First-principles data

crystal & space group & system & functional & remark & result \\
\hline
ZrTa$_{2}$Mo$_{2}$C$_{5}$ & C2/m, #12 & +3% biaxial strain in the (100) plane & MVS & - & density of states within about 0.2 eV of the Fermi level 0.225 states/eV per atom \\
Hf$_{4}$N & Cmce, #64 & at 2.5 GPa & MS-PBEl & - & density of states within about 0.2 eV of the Fermi level 0.567 states/eV per atom \\
TaOF$_{2}$ & P4/mmm, #123 & - & HSE & - & density of states within about 0.2 eV of the Fermi level 0.292 states/eV per atom; mean Fermi velocity 7.093 10⁵ m/s \\
In$_{4}$NP$_{2}$Sb & Pmm2, #25 & - & r²SCAN & - & density of states within about 0.2 eV of the Fermi level 0.097 states/eV per atom \\
YNi$_{2}$B$_{2}$ & Fddd, #70 & - & HISS+SOC & - & density of states within about 0.2 eV of the Fermi level 0.345 states/eV per atom \\
NbRh$_{5}$ & Cmmm, #65 & -2.4% biaxial strain in the (010) plane & r2SCAN-L & - & density of states within about 0.2 eV of the Fermi level 0.843 states/eV per atom \\
Ta$_{2}$TiSiC$_{4}$ & P3m1, #156 & +2% biaxial strain in the (10-10) plane & r2SCAN+SOC & - & density of states within about 0.2 eV of the Fermi level 0.453 states/eV per atom; energy relative to the unstrained cell 9.835 meV/atom; mean in-plane stress, positive in tension 6.170 GPa \\
BaCaMn$_{4}$Sb$_{4}$ & Pm, #6 & - & r²SCAN & doubtful: it relaxed to a cell whose proportions differ from the given one's by over 8% & density of states within about 0.2 eV of the Fermi level 0.345 states/eV per atom; spin polarisation near the Fermi level 42.98 %; largest spin moment on one atom 4.324 μB \\
CaNiGe$_{2}$ & Cmcm, #63 & - & r2SCAN+rVV10 & - & density of states within about 0.2 eV of the Fermi level 0.411 states/eV per atom \\
Y$_{2}$ZnIn & Amm2, #38 & - & HSE & - & density of states within about 0.2 eV of the Fermi level 0.620 states/eV per atom; mean Fermi velocity 3.847 10⁵ m/s \\
VPd$_{6}$In & P4/mmm, #123 & at 2.5 GPa & r²SCAN & - & density of states within about 0.2 eV of the Fermi level 0.608 states/eV per atom; spin polarisation near the Fermi level 38.77 %; largest spin moment on one atom 1.472 μB \\
MgSc3C & Cmmm & - & GGA-PBEsol & doubtful: the average over energy may be far from the value at the Fermi level itself, and can even change the other way & density of states within about 0.2 eV of the Fermi level 1.242 states/eV per atom \\
GeP & R-3m & on the lattice of SiP & r2SCAN+rVV10 & - & density of states within about 0.2 eV of the Fermi level 0.036 states/eV per atom \\
CsRbIrCl4Br2 & I-4m2 & - & PBEsol+SOC & doubtful: the average over energy may be far from the value at the Fermi level itself, and can even change the other way & density of states within about 0.2 eV of the Fermi level 0.466 states/eV per atom \\
NbVRu$_{4}$Zn$_{2}$ & P4/mmm, #123 & -1% uniaxial strain along [110] & GGA-PBEsol & - & density of states within about 0.2 eV of the Fermi level 0.633 states/eV per atom; energy relative to the unstrained cell 1.408 meV/atom; uniaxial stress, positive in tension -3.076 GPa \\
GaAl3N3As & P3m1 & - & SCAN+rVV10 & - & density of states within about 0.2 eV of the Fermi level 0.100 states/eV per atom \\
Ta2GaC MAX phase & P63/mmc & - & GGA-PBEsol & - & density of states within about 0.2 eV of the Fermi level 0.379 states/eV per atom \\
Sc$_{3}$CoCu$_{2}$ & P4/mmm, #123 & on the lattice of Sc3CoAu2 & MGGAC & - & density of states within about 0.2 eV of the Fermi level 0.613 states/eV per atom; spin polarisation near the Fermi level 14.50 %; largest spin moment on one atom 1.435 μB \\
Ti$_{2}$MnPt$_{2}$CuMg$_{2}$ & P$\bar{4}$m2, #115 & - & GGA-PBEsol & - & density of states within about 0.2 eV of the Fermi level 0.437 states/eV per atom; shear modulus (Hill average) 72.11 GPa; Young's modulus (Hill average) 187.5 GPa; elastic constant C11 265.6 GPa; elastic constant C12 84.49 GPa; elastic constant C13 124.4 GPa \\
CdRuNi$_{2}$C & P4/mmm, #123 & +3% uniaxial strain along [100] & GGA-PBEsol & - & density of states within about 0.2 eV of the Fermi level 0.448 states/eV per atom; energy relative to the unstrained cell 8.161 meV/atom; uniaxial stress, positive in tension 7.139 GPa \\
V6CoPd & Pm-3 & - & OFR2 & - & density of states within about 0.2 eV of the Fermi level 1.305 states/eV per atom \\
Zr2TiSe3Te3 & P3m1 & at 1.5 GPa & LDA & - & density of states within about 0.2 eV of the Fermi level 0.305 states/eV per atom \\
Zr$_{2}$TiRh$_{3}$ & Immm, #71 & +1.5% uniaxial strain along [001] & GGA-PBEsol & - & density of states within about 0.2 eV of the Fermi level 0.465 states/eV per atom; energy relative to the unstrained cell 1.871 meV/atom; uniaxial stress, positive in tension 2.667 GPa \\
UMn$_{2}$ & Imma, #74 & - & WC & - & density of states within about 0.2 eV of the Fermi level 1.586 states/eV per atom \\